Computed values

crystal; space group; case; functional; remark; result
monoclinic Bi₂In₃GaSe₉; P2₁/m, #11; spin polarisation off; r2SCAN+rVV10; -; "shear elastic modulus 16.2 GPa; tensile modulus 41 GPa"
(1 1 0) tetragonal Mg₈Al surface; I4/mmm, #139; -; r2SCAN+rVV10; -; workfunction 3.81 eV
NaLa2Se3; P-3m1; -; r2SCAN+rVV10; -; "elongation of the equilibrium crystal shape 1; flatness of the minimum-surface-energy crystal shape 1.33; largest {hkl} Wulff area fraction 75 %; average surface energy of the equilibrium crystal shape 0.58 J m⁻²; 5 nm particle formation energy -1.941 eV per atom; ECS sphericity 0.84"
tetragonal Ca₂PtN₂; I4/mmm, #139; -; r2SCAN+rVV10; -; magnetic moment 0.00 μ_B/atom
SrGaAs; Pnma; (210) surface; DFT-r2SCAN; on (210), next to As, Ga and Sr; "kinetic barrier to dissociative adsorption of H₂ gas with the r2SCAN meta-GGA 0.49 eV; r2SCAN activation energy for dissociation of adsorbed H₂ 0.58 eV; r2SCAN transition-state energy for H₂ dissociation 0.49 eV"
NaSrCaSi4O10F; P-1; site: Sr; an estimate of Ce³⁺'s light (r2SCAN+U ΔSCF and a learned potential's force constants, scaled to measurement); -; predicted energy of the 5d–4f luminescence of Ce³⁺ 3.48 eV
monoclinic Pd₅Se₂; C2/c, #15; -; DFT-r2SCAN; +3.75 eV on another face; OOH adsorption energy (r2SCAN) 4.243 eV
(1 1 0) orthorhombic CuSbSe surface; Pmn2₁, #31; -; DFT-r2SCAN; -; surface energy σ 0.25 J m⁻²